Formula, System, Theory, Remark, net Ru deposition per ALD cycle at 200 °C [atoms/nm²], net Ru deposition per ALD cycle at 300 °C [atoms/nm²]
"thermal ALD of Ru on Ru(10-15) from Ru(EtCp)2, then O3, then H2", "doses: 10 Pa for 2 s then 100 Pa for 10 s then 100 Pa for 10 s, with 5 s purges", a mean-field microkinetic model on RPBE//rev-vdW-DF2 (worse than guessing on published processes), "this model missed its lab check; every site acts as a step edge in the model; the precursor already loosens a ligand as it lands; the model has no sink for the precursor's carbon, so any that stays limits growth; etching; that may be false, as this functional puts deposition too far uphill; etching may be this functional's error", -0.24, -170